First-principles data

formula & symmetry & system & method & shortest Nb–Nb distance [Å] & shortest Nb–Ta distance [Å] & shortest Ta–Ta distance [Å] \\
\hline
cubic Ta & Im$\bar{3}$m & Nb randomly substituted for Ta, 25.0 per 100 lattice sites & PBEsol & 2.79 & 2.80 & 2.79 \\